Computed values

Compound; Space group; Case; Functional; Vacuum work function [eV]
Mn2Co4B3 (100) surface; No. 51; -; r²SCAN; 4.3
FeTh2N4 (103) surface; No. 139; -; PBEsol; 4.3
Ba2LaRuNb4O15 (110) surface; No. 127; -; r²SCAN; 2.7
CrSi2-type NbGe2 (10-11) surface; -; -; r²SCAN; 4.6
Ni3Pd11Sb2 (100) surface; No. 59; -; r²SCAN; 4.8
Fe6GaAl5; Cmmm; (132) surface; r²SCAN; 4.7
Ba2Ru3O9; I23; (100) surface; r²SCAN; 3.0
VPd2; C2/c; (31-1) surface; r²SCAN; 4.5
Ta2CoB2 (201) surface; No. 127; -; PBEsol; 4.6
Ta3W (110) surface; No. 129; -; r²SCAN; 4.8
SrFe2Si2; I4/mmm; (001) surface, no spin; PBEsol; 1.4
LuCr2Ga4; I4/mmm; (101) surface; r²SCAN; 4.6